DFT results

r2SCAN run on BaAg5Al7 [Imm2], (101) surface (remark: on the second side of (101), nearest to Al) finished: dissociation barrier of adsorbed NH3 (r2SCAN) = 1.12 eV, ΔE‡_diss from NH3(g) (r²SCAN) = 0.29 eV, final-state energy for NH3 dissociation onto adjacent sites (r2SCAN) = -1.29 eV, NH3 dissociation TS energy (r2SCAN) = 0.29 eV
r2SCAN run on CrB-type YSi [Cmcm], (1 1 1) surface (remark: on (111), nearest to Si and Y) finished: dissociation barrier of adsorbed NH3 (r2SCAN) = 0.94 eV, NH3 dissociation TS energy (r2SCAN) = -0.06 eV, final-state energy for NH3 dissociation onto adjacent sites (r2SCAN) = -1.09 eV
r2SCAN run on tetragonal AlInAu2Th [P4/nmm], (1 1 2) surface (remark: on (112), N next to Th, H to Au and Th) finished: dissociation barrier of adsorbed NH3 (r2SCAN) = 0.93 eV, NH3 dissociation TS energy (r2SCAN) = -0.25 eV
r2SCAN run on orthorhombic Sn3Ca4Sr5Na2O4 [Cmmm], (1 1 0) surface (remark: on (110), N next to Ca, H to Ca, O and Sr) finished: dissociation barrier of adsorbed NH3 (r2SCAN) = 0.41 eV, NH3 dissociation TS energy (r2SCAN) = -0.46 eV
r2SCAN run on trigonal Sc5As3Se2 [P-3m1], (10-12) surface (remark: on (10−12), N next to Sc, H to As and Sc) finished: dissociation barrier of adsorbed NH3 (r2SCAN) = 0.97 eV, NH3 dissociation TS energy (r2SCAN) = -0.22 eV, final-state energy for NH3 dissociation onto adjacent sites (r2SCAN) = -0.86 eV
r2SCAN run on tetragonal GaFe14Si [P4/mmm], (0 0 1) surface (remark: on the Fe side of (001), next to Fe) finished: dissociation barrier of adsorbed NH3 (r2SCAN) = 0.79 eV, ΔE‡_diss from NH3(g) (r²SCAN) = 0.03 eV, final-state energy for NH3 dissociation onto adjacent sites (r2SCAN) = -1.31 eV, NH3 dissociation TS energy (r2SCAN) = 0.03 eV
r2SCAN run on TiMnNi4Cu3Al5 [R3m], (11-20) surface (remark: on (11−20), N next to Ti, H to Ni and Ti) finished: dissociation barrier of adsorbed NH3 (r2SCAN) = 0.90 eV, NH3 dissociation TS energy (r2SCAN) = -0.51 eV
r2SCAN run on orthorhombic SrBaGe [Pnma], (0 0 1) surface (remark: on (001), N next to Ba and Sr, H to Ba, Ge and Sr) finished: dissociation barrier of adsorbed NH3 (r2SCAN) = 0.63 eV, NH3 dissociation TS energy (r2SCAN) = -0.06 eV
r2SCAN run on rhombohedral TiScC2 [R-3m], (10-14) surface (remark: on (10−14), N next to Sc, H to C and Sc) finished: dissociation barrier of adsorbed NH3 (r2SCAN) = 0.79 eV, NH3 dissociation TS energy (r2SCAN) = -0.02 eV
r2SCAN run on tetragonal Sc4As3Se [I4/mmm], (0 0 1) surface (remark: on the ScAs side of (001), N next to Sc, H to As and Sc) finished: dissociation barrier of adsorbed NH3 (r2SCAN) = 1.51 eV, ΔE‡_diss from NH3(g) (r²SCAN) = 0.55 eV, final-state energy for NH3 dissociation onto adjacent sites (r2SCAN) = 0.55 eV, NH3 dissociation TS energy (r2SCAN) = 0.55 eV
r2SCAN run on cubic Zr3HfC4 [Pm-3m], (1 0 0) surface (remark: on the HfZrC2 side of (100), N next to Hf, H to C and Hf) finished: dissociation barrier of adsorbed NH3 (r2SCAN) = 0.84 eV, NH3 dissociation TS energy (r2SCAN) = 0 eV
r2SCAN run on cubic PbSr6GeO2 [Fm-3m], (1 1 0) surface (remark: on (110), N next to Sr, H to O and Sr) finished: dissociation barrier of adsorbed NH3 (r2SCAN) = 0.10 eV, NH3 dissociation TS energy (r2SCAN) = -0.58 eV